{"compound": "(2×1)-reconstructed Si(100) carrying one H on every dimer atom", "system": "etch step (*Si)SiF3 + HF(g) + H2O(g) → *SiH + H2O(g) + SiF4(g) (HF breaking the last Si-Si back bond, with H2O as the proton's relay; once the site has reacted with 2 HF), A = 1.18 nm² per surface cell", "method": "RPBE//r²SCAN+rVV10", "remark": "not checked against measurements", "E_ads of both molecules together before reaction (negative if bound) [eV]": -0.16, "ΔE (separated reactants → separated products) [eV]": -1.81, "final-state energy before desorption, relative to the separated reactants [eV]": -1.56, "E_des of both gaseous products [eV]": -0.25}